Computed values

| formula | symmetry | system | method | result |
|---|---|---|---|---|
| Ag2ZnPbTe4 | I-42m | at 3 gigapascals | r2SCAN | lowest optical phonon frequency at Γ (imaginary shown as negative) 21.97 cm^-1 |
| Ag2CdPbTe4 | I-42m | - | SevenNet-l3i5 (machine-learned potential) | lowest optical phonon frequency at Γ (imaginary shown as negative) 26.98 cm^-1 |
| PbGaAlS4 | P4/nbm | - | PBEsol | lowest optical phonon frequency at Γ (imaginary shown as negative) 27.75 cm^-1 |
| HfZr2Cu | P4/mmm | +1.6% biaxial strain in the (001) plane, other dimensions held | PBEsol | lowest optical phonon frequency at Γ (imaginary shown as negative) 92.00 cm^-1 |
| Li2BeSnSe4 | I-4 | - | r2SCAN | lowest optical phonon frequency at Γ (imaginary shown as negative) 77.47 cm^-1; average electronic part of the relative permittivity 5.523; isotropically averaged refractive index n(λ → ∞) 2.350; birefringence Δn (n_e − n_o) 0.106 |
| PbSi2CGe2 | Imm2 | - | optB88-vdW | lowest optical phonon frequency at Γ (imaginary shown as negative) 41.72 cm^-1 |
| Pd2CuSn4 | R-3m | under biaxial strain of +1.6% in the (10-10) plane | PBEsol | lowest optical phonon frequency at Γ (imaginary shown as negative) 51.77 cm^-1 |
| BaCu2Si | R-3m | - | MACE-MPA-0 (machine-learned potential) | lowest optical phonon frequency at Γ (imaginary shown as negative) 61.48 cm^-1 |